First-principles data

PBEsol on r2SCAN geometries predicts that Ag interstitial in a-Ru₇₀Ta₃₀ (relaxed from the largest voids, mean over sites) (remark: the same calculation in r2SCAN missed its lab check; a learned potential made the glass; single hops understate the barrier to diffusion) has a minimum single-hop barrier of 1.86 eV. DFT (r2SCAN) predicts that Sn interstitial in a-Ti₄₂C₁₇N₄₁ (relaxed from the largest voids, mean over sites) (remark: this method missed its lab check; a learned potential made the glass; some hops end in hardly any well; the glass settled further at some sites; single hops understate the barrier to diffusion) has a minimum single-hop barrier of 1.54 eV and an E_sol at the TS of the minimum-barrier hop (vs. bulk Sn) of 2.82 eV. PBEsol on r2SCAN geometries predicts that Re interstitial in a-WN (relaxed from the largest voids, mean over sites) (remark: the same calculation in r2SCAN missed its lab check; a learned potential made the glass; the glass settled further at some sites; some hops don't start from their lowest state; single hops understate the barrier to diffusion) has a minimum single-hop barrier of 1.76 eV and an E_sol at the TS of the minimum-barrier hop (vs. bulk Re) of 2.27 eV. PBEsol on r2SCAN geometries gives Rh interstitial in a-W₆₄B₂₀N₁₆ (relaxed from the largest voids, mean over sites) (remark: the same calculation in r2SCAN missed its lab check; a learned potential made the glass; single hops understate the barrier to diffusion) a minimum single-hop barrier of 1.84 eV and an E_sol at the TS of the minimum-barrier hop (vs. bulk Rh) of 1.94 eV.